Calculated properties

Q: What does DFT (r2SCAN) give for Nb3O20V7 (P1)?
A: The bulk modulus K is 206 GPa.